DFT results

According to r²SCAN+rVV10, a full inhibitor layer of (3-aminopropyl)triethoxysilane (bound by APTES + H* → SiC7H18NO2* + C2H6O) on amorphous SiO₂ surface with an OH density of 4.1 nm⁻² (1.45 nm² surface unit cell, packing density 1.4 molecules/nm²) (remark: this method missed its lab check on layers' densities and losses; one patch of a glass that a learned potential made; the slab has a lower form) has a mean reaction energy per molecule of -1.34 eV and a reaction energy of putting back the most weakly held molecule of -1.35 eV.
According to r²SCAN-D4//ωB97X-D3(BJ), the gas-phase ion-pair formation e⁻ + SnH2(OMe) → SnH(OMe)⁺ + H⁻ + e⁻ (remark: not checked against measurements) has a thermochemical threshold energy at 0 K of 9.30 eV.
According to r²SCAN+rVV10, a shorted MIM capacitor with a wurtzite Al₀.₆₇Sc₀.₃₃N(0001) dielectric and Pt(111) electrodes (8 cation planes thick, ordered alloy with zigzag chains of the rarer cation, fcc Pt strained to fit the film, abrupt single-domain model, with 2/3 N added for each outermost cation at its top interface, polarized away from the top interface, planes counted from the interface that the polarization points away from) (remark: not checked against measurements; an electrode reconstructed) has a density of states at the Fermi level in cation plane 7 of 0.011 per eV per cation and a density of states at the Fermi level in cation plane 8 of 0.018 per eV per cation.
At the r²SCAN+rVV10 level, octafluorocyclobutane adsorbed on bare Co(0001) (molecularly adsorbed at 1.19 per nm²) shows a shortest nonbonded distance from adsorbate F to surface Co of 3.08 Å.
At the r²SCAN with HSE06 band edges level, interstitial nitrogen (Nᵢ) in A-type La₂O₃ (remark: a lower state may be missing; r2SCAN misplaces the host's 4f levels; the host's gap may be too narrow) shows a transition level above valence band (0/-1) of 2.46 eV and a transition level below conduction band (0/-1) of 2.82 eV.
At the rev-vdW-DF2 level, an adlayer of SiH3 on Si-terminated HfSi(210) (axes b < c < a) (1.07 nm² cell) (remark: not checked against measurements; at best metastable in rev-vdW-DF2) shows a mean formation energy per adsorbate (7.5 per nm², against SiH4(g) and H2(g)) of -0.52 eV and a mean formation energy per adsorbate (9.4 per nm², against SiH4(g) and H2(g)) of -0.09 eV.
At the LAK on r²SCAN geometries level, an O atom (bonded to 2 In and 1 Zn at 1.87 to 2.14 Å) in amorphous In-Ga-Zn oxide (In:Ga:Zn = 4:1:1) (defect-free, quenched sample 1) (remark: such values missed their lab check; a learned potential made the glass) shows a quadrupole coupling C_Q of ¹⁷O of 4.65 MHz.
At the PBE0-D3(BJ) level, the gas-phase reaction HfCl3(NHiPr) → HfHCl3 + HN=CMe2 (remark: not checked against measurements) shows a reaction enthalpy at 298 K of 219.2 kJ/mol and a reaction entropy at 298 K and 1 bar of 174 J/(mol K).
At the harmonic transition-state theory on RPBE//rev-vdW-DF2 level, H₂_ad → 2 H_ad on Mo(110) with a preadsorbed O layer of 10.7 atoms nm⁻² (simulation cell of 1.12 nm² in the surface plane) (remark: the layer has a lower arrangement that the search missed) shows a log10 of the forward rate constant in s⁻¹ (200 °C) of 11.7, a log10 of the forward rate constant in s⁻¹ (300 °C) of 11.9, a log10 of the forward rate constant in s⁻¹ (400 °C) of 12.0 and a log10 of the reaction probability per collision from the gas (300 °C, if the layer doesn't block it) of -3.5.
At the scalar-relativistic r²SCAN level, an isolated pair of neutral Li and O atoms (lowest electronic state found, the interaction energy over the bare nuclei's repulsion) (remark: not checked against measurements) shows a screening function (1.2 Å apart) of -0.00449 and a screening function (1.3 Å apart) of -0.00919.
At the B3LYP-D4/C-PCM level, the second intermediate in the aqueous cleavage of the Si-Si bond of Si(OH)3-SiH3 (a cluster model of silicon) by water (2 further explicit waters, in pure water, associative path; at this point: adduct) shows a Si-Si distance (bond to the leaving group) of 2.425 Å.
According to ωB97M-V/C-PCM//B3LYP-D4, the aqueous reaction HF + GeCl(OH)2(OGeH3) → GeH3(OH) + GeFCl(OH)2 (undissociated molecules at 1 mol/L in pure water, no explicit solvent) (remark: checked against only a few measurements) has a Gibbs energy of reaction at 25 °C of -14.1 kJ/mol.
At the optB88-vdW//rev-vdW-DF2 level, MoOCl₄ on Si-terminated tetragonal MoSi₂(112) with 19.4 preadsorbed Mo atoms per nm² (simulation cell of 1.24 nm² in the surface plane) (remark: the same calculation in rev-vdW-DF2 missed its lab check on clean surfaces; the surface itself rearranges; the layer rearranges into a lower form than its reference; an adsorbed state may be short-lived; it may split as it lands) shows an adsorption energy (negative if bound) of -7.69 eV.
According to PBEsol ΔSCF on r²SCAN geometries, B on Ge's site next to P on Ge's site in zinc-blende SiGe (space group F-43m) (an ordered alloy, charge 0, atom: P with 4 Si at 2.34 to 2.42 Å, part of the defect) (remark: such values missed their lab check, which had only other elements; one k-point can split like atoms by about 0.3 eV) has a core-level P 2p binding-energy shift (relative to P on Ge's site at charge +1) of -0.31 eV.
According to optB88-vdW//rev-vdW-DF2, the reaction SiI2N(C(CH3)(NCH(CH3)2))(CH(CH3)2)* → SiIN(C(CH3)(NCH(CH3)2))(CH(CH3)2)* + I* on Co/Si-terminated CoSi(100) (remark: the same calculation in rev-vdW-DF2 missed its lab check; close to its periodic image, so may depend on the cell's size; no saddle, as the path falls straight to the products) has an energy of the proposed path's top above the adsorbed reactant of 0.15 eV.
At the rev-vdW-DF2//r²SCAN+rVV10 level, the reaction SiH2* → SiH* + H* (decomposition of an adsorbed fragment; the group's H moves to a surface Si atom that is two bonds from its site) bridging the two atoms of one dimer (Si and Si) on otherwise clean Si(001)-2×1, strained by −3.0% in its plane (2.22 nm² cell) (remark: not checked against measurements; the path was followed in a higher electronic state) shows a reaction energy of 0.22 eV.
At the ωB97M-V//PBE0-D3(BJ) level, the gas-phase reaction GaCl2(NEt2) → GaHCl2 + EtN=CHMe (remark: not checked against measurements) shows a reaction enthalpy at 298 K of 107.8 kJ/mol, a Gibbs energy of reaction at 298 K and 1 bar of 54 kJ/mol, a Gibbs energy of reaction at 500 K and 1 bar of 14 kJ/mol and a Gibbs energy of reaction at 700 K and 1 bar of -25 kJ/mol.
According to ωB97M-V/SMD//B3LYP-D4 with 12 explicit outer waters, the [Cu(C₃H₄N₂)(H₂O)₂]⁺ cation in water (T-shaped, singlet, ligand bound by 1 ring N, protonated at ring N; ligand, in any protonation state: imidazole) (remark: a structure keeps a stray imaginary mode) has a total intrinsic atomic orbital charge on the outer waters of 0.22 e.
According to PBE0-D3(BJ) on r²SCAN+rVV10 geometries, the reaction Ta-O + HF → Ta-F + H-O of one molecule with one Ta-O bond in a-Ta₂O₅ (one bond chosen as representative, 1.9 Å long, coordination 6 O at the attacked Ta and 3 Ta at the leaving O, angles to the bond at that O 125° and 140°) (remark: a learned potential made the glass; the molecule splits at another bond first; the attacked bond doesn't fully break) has a calculated gap of the cell at Γ (in the product) of 5.41 eV.
At the r²SCAN+rVV10//rev-vdW-DF2 level, the reaction RuCp2* + H* → Ru(Cp)* + CpH* on Ru(10-15) (remark: the same calculation in rev-vdW-DF2 missed its lab check; only an estimate, as no saddle converged) shows an activation barrier from the separately adsorbed reactants of 1.52 eV.
According to harmonic transition-state theory on r²SCAN+rVV10//rev-vdW-DF2, CH₃C(CH)O(ads) → CH₃C(C)O(ads) + H(ads) on the Cu(111) surface (remark: the same calculation in rev-vdW-DF2 missed its lab check on barriers) has a log10 of the forward rate constant in s⁻¹ (200 °C) of -1.0, a log10 of the forward rate constant in s⁻¹ (300 °C) of 1.5, a log10 of the forward rate constant in s⁻¹ (400 °C) of 3.3 and a log10 of the backward rate constant in s⁻¹ (300 °C, per site at unit coverages) of 7.4.
According to RPBE on rescaled r²SCAN geometries, a free-standing 0.95 nm diameter [110] nanowire of CuAl2 (space group I4/mcm) (42 atoms per repeat, as Al28Cu14) has a density of states at the Fermi level of 0.308 states/(eV atom).
According to HSE06-D3//r²SCAN+rVV10, F₂ on am-HfO₂ with a surface OH concentration of 6.7×10¹⁴ cm⁻² (coverage 0.84 per nm², reacted: split into 2 × F (on Hf), 1 F-F bond opened) (remark: not checked against measurements; one small patch, and a learned potential made the glass) has a reactive adsorption energy from the gas (negative if exothermic) of -3.75 eV.
At the LDA level, wurtzite AlN with Zn on 4.17% of the cation sites and V on 2.08% of the cation sites (stress-free, one quasi-random Al45Zn2VN48 cell, lowest unconstrained path found for polarization reversal in 48 formula units) (remark: not checked against measurements) shows a switching barrier of 91.8 meV per formula unit.